DFT results

* tetragonal BiOBr (P4/nmm), neutral Bi vacancy, 24-atom cell, from the pure elements: rSCAN (remark: doubtful: it includes the strain energy of another functional's geometry) E_f 7.11 eV
* In8CuAu (C222, orthorhombic): PET-OMAD-S (machine-learned potential) bulk modulus B0 54 GPa